DFT results

At the DFT (LDA) level, a superlattice of alternating (110) layers of rock-salt SrO and BaO (2 and 1 cation planes in turn, stress-free) (remark: not checked against measurements) shows an energy relative to 0.667 rock-salt SrO + 0.333 rock-salt BaO of 46.6 meV per formula unit.